First-principles data

melt-quenched amorphous Zr–O (33.3 at.% Zr and 66.7 at.% O), Ga dopant on a Zr site by HSE06 (remark: this method failed its lab check; a learned potential made the glass) => SD of the (0/-1) level above E_V over sites 0.24 eV, SD of the (-1/-2) level above E_V over sites 0.32 eV, SD of the (-2/-3) level above E_V over sites 0.49 eV, SD of the (-1/-3) level above E_V over sites 0.26 eV
melt-quenched amorphous La–O (40 at.% La and 60 at.% O), native O interstitial by HSE06 (remark: this method failed its lab check; a learned potential made the glass) => SD of the (+1/0) level above E_V over sites 0.21 eV, SD of the (0/-1) level above E_V over sites 0.20 eV, SD of the (-1/-2) level above E_V over sites 0.17 eV, SD of the (0/-2) level above E_V over sites 0.06 eV
melt-quenched amorphous silicon-nitrogen (42.9 at.% Si and 57.1 at.% N), C dopant on a Si site by HSE06 (remark: this method failed its lab check in oxides; a learned potential made the glass) => SD of the (0/-1) level above E_V over sites 0.37 eV, SD of the (-1/-2) level above E_V over sites 0.96 eV, SD of the (0/-2) level above E_V over sites 0.53 eV
amorphous WO3, H on O's site by HSE06 (remark: this method failed its lab check; a learned potential made the glass; the carrier often lies away from the defect) => SD of the (0/-1) level above E_V over sites 0.23 eV, SD of the (+1/-1) level above E_V over sites 0.15 eV
amorphous Si2N2O, La on Si's site by HSE06 (remark: this method failed its lab check in oxides; a learned potential made the glass) => SD of the (0/-1) level above E_V over sites 0.47 eV
amorphous La2Si2O7, Y on La's site by HSE06 (remark: this method failed its lab check; a learned potential made the glass; the carrier often lies away from the defect) => SD of the (+1/0) level above E_V over sites 0.31 eV, SD of the (0/-1) level above E_V over sites 0.32 eV
melt-quenched amorphous Ta–O (28.6 at.% Ta and 71.4 at.% O), interstitial H by HSE06 (remark: this method failed its lab check; a learned potential made the glass; the carrier often lies away from the defect) => SD of the (+1/0) level above E_V over sites 0.20 eV, SD of the (0/-1) level above E_V over sites 0.58 eV
melt-quenched amorphous Al–N (50 at.% Al and 50 at.% N), interstitial B by HSE06 (remark: this method failed its lab check in oxides; a learned potential made the glass) => SD of the (+3/+2) level above E_V over sites 0.34 eV, SD of the (+2/+1) level above E_V over sites 0.50 eV, SD of the (+3/+1) level above E_V over sites 0.33 eV
amorphous Al2O3, Os on Al's site by HSE06 (remark: this method failed its lab check; a learned potential made the glass) => SD of the (+3/+2) level above E_V over sites 0.41 eV, SD of the (+2/+1) level above E_V over sites 0.23 eV, SD of the (+1/0) level above E_V over sites 0.20 eV, SD of the (0/-1) level above E_V over sites 0.28 eV
melt-quenched amorphous In–Ga–Zn–O (14.3 at.% In, 14.3 at.% Ga, 14.3 at.% Zn and 57.1 at.% O), interstitial N by HSE06 (remark: this method failed its lab check; a learned potential made the glass) => SD of the (+1/0) level above E_V over sites 0.29 eV, SD of the (0/-1) level above E_V over sites 0.46 eV, SD of the (+1/-1) level above E_V over sites 0.23 eV
melt-quenched amorphous Y–O (40 at.% Y and 60 at.% O), interstitial Cu by HSE06 (remark: this method failed its lab check; a learned potential made the glass) => SD of the (+3/+2) level above E_V over sites 0.30 eV, SD of the (+2/+1) level above E_V over sites 0.30 eV, SD of the (+1/0) level above E_V over sites 0.13 eV, SD of the (0/-1) level above E_V over sites 0.28 eV, SD of the (+1/-1) level above E_V over sites 0.19 eV
melt-quenched amorphous Al–Hf–O (25 at.% Al, 12.5 at.% Hf and 62.5 at.% O), Se dopant on an O site by HSE06 (remark: this method failed its lab check; a learned potential made the glass) => SD of the (+2/+1) level above E_V over sites 0.46 eV, SD of the (+1/0) level above E_V over sites 0.58 eV, SD of the (+2/0) level above E_V over sites 0.48 eV
amorphous SnO2, Ti on Sn's site by HSE06 (remark: this method failed its lab check; a learned potential made the glass; only 2 of 6 sites gave a value) => SD of the (0/-1) level above E_V over sites 0.04 eV
melt-quenched amorphous Hf–O (33.3 at.% Hf and 66.7 at.% O), Sn dopant on a Hf site by HSE06 (remark: this method failed its lab check; a learned potential made the glass) => SD of the (0/-1) level above E_V over sites 0.37 eV, SD of the (-1/-2) level above E_V over sites 0.16 eV, SD of the (0/-2) level above E_V over sites 0.13 eV
melt-quenched amorphous Ga–O (40 at.% Ga and 60 at.% O), I dopant on an O site by HSE06 (remark: this method failed its lab check; a learned potential made the glass; often metastable; the carrier often lies away from the defect) => SD of the (+1/-1) level above E_V over sites 0.26 eV
melt-quenched amorphous Hf–Si–O (16.7 at.% Hf, 16.7 at.% Si and 66.7 at.% O), La dopant on a Hf site by HSE06 (remark: this method failed its lab check; a learned potential made the glass) => SD of the (0/-1) level above E_V over sites 0.35 eV
amorphous TiO2, Ce on Ti's site by HSE06 (remark: this method failed its lab check; a learned potential made the glass) => SD of the (+1/0) level above E_V over sites 0.16 eV, SD of the (0/-1) level above E_V over sites 0.21 eV
amorphous SiO2, interstitial Ag by HSE06 (remark: this method failed its lab check; a learned potential made the glass; HSE06 spreads holes too much in silica; often metastable) => SD of the (+2/+1) level above E_V over sites 0.13 eV
melt-quenched amorphous La–Hf–O (18.2 at.% La, 18.2 at.% Hf and 63.6 at.% O), interstitial H by HSE06 (remark: this method failed its lab check; a learned potential made the glass) => SD of the (+1/-1) level above E_V over sites 0.19 eV